Simulation summary

Formula & Space group & Case & Theory & Result \\
\hline
GaNbHf2 & - & film with its surfaces parallel to the (110) planes, thickness of about 7 Å, with substitution of the outermost Ga by In & hybrid DFT (HSE06) & vacuum work function 4.64 eV \\
ordered Mg0.5Zn0.5In2O4 & #160 & neutral O interstitial, 28-atom host supercell, chemical potentials taken from the elemental phases & DFT (PBEsol) & ΔE_f 1.54 eV \\
CaLa4Au5 & P4/mmm & - & PET-OMAD-S (machine-learned potential) & atomic volume 25.4 A^3/atom \\
VTa3Hf2C6 & #156 & neutral C vacancy (site 2 of 6), 48-atom supercell & DFT (PBEsol) & average DOS within approximately ±0.4 eV of the Fermi level 0.322 states/eV per atom \\